Au8Al3 (R-3c) by r2SCAN meta-GGA → average DOS within approximately ±0.4 eV of the Fermi level 0.188 states/eV per atom